| crystal | symmetry | case | theory | remark | result |
|---|---|---|---|---|---|
| Rh | Fm-3m | free-standing 1.76 nm thick (111) film, 8 atomic layers, with 8 H atoms/nm² adsorbed in an ordered layer on the top face | RPBE on rescaled r2SCAN geometries | this method missed its lab check on elements' work functions | (Φ_top + Φ_bottom)/2 5.02 eV |
| surface-bound NH on the mixed Al/Sc-terminated (111) plane of Al₃Sc | - | 1.16 nm² cell | rev-vdW-DF2 | - | work function at a coverage of 6.9 per nm² 2.77 eV; mean Bader partial charge summed over each adsorbate, at 6.9 adsorbates per square nanometer -1.58 e; work function at a coverage of 10.3 per nm² 2.44 eV; mean Bader partial charge summed over each adsorbate, at 10.3 adsorbates per square nanometer -1.57 e |
| NbP | I4₁md, #109 | freestanding NW (wire axis ∥ [100], D = 0.99 nm), 16 atoms per repeat, as Nb8P8 | DFT-r2SCAN | this method missed its lab check on elements' work functions; magnetic here, unlike the bulk, perhaps spuriously | work function Φ 4.35 eV |
| atomic P overlayer on the Al-Rh co-terminated (110) face of RhAl | - | 1.01 nm² cell | rev-vdW-DF2 | - | work function at a coverage of 7.9 per nm² 5.00 eV; mean Bader partial charge summed over each adsorbate, at 7.9 adsorbates per square nanometer -0.17 e; work function at a coverage of 9.9 per nm² 5.15 eV; mean Bader partial charge summed over each adsorbate, at 9.9 adsorbates per square nanometer -0.27 e; work function at a coverage of 11.9 per nm² 4.91 eV; mean Bader partial charge summed over each adsorbate, at 11.9 adsorbates per square nanometer -0.23 e |